Task: estimate the DFT-LDA result for MnZnSe₂ (#166) (remark: not the ground state).
Answer: energy of formation -0.35 eV/atom

Task: estimate the GAM result for In2Al5N4As3 (R3m).
Answer: density of states within about 0.4 eV of the Fermi level 0.261 states/eV per atom

Task: estimate the DFT (PBEsol) result for CaCd2Sb2 (P-3m1) (at 6 GPa).
Answer: lowest optical phonon at the zone centre (negative if imaginary) 55.66 cm⁻¹

Q: What does HSE06 hybrid DFT give for LaAuSe₂ (#12) (cell parameters taken from LaAuS₂)?
A: The computed band gap is 1.99 eV.